Task: estimate the r2SCAN+rVV10 result for a C atom (in C8H19HfN2O2; bonded to 2 O and C) of the adsorbed product of the step O-Hf(NEtMe)3* + AcOH → O-Hf(NEtMe)2(OAc)* + HNEtMe (earlier: Hf(NEtMe)4 binds at O-H and loses NEtMe as HNEtMe) on α-cristobalite SiO2(101) surface with 4.9 single silanol groups per nm² (at a coverage of 0.61/nm²) (remark: the product may have lower forms).
Answer: C-O bond length (min) 1.26 angstrom, maximum bond distance r_max(C–O) 1.29 angstrom, carbon–carbon bond length 1.49 angstrom and Δz above the uppermost heavy atom of the adsorbate-free surface 2.2 angstrom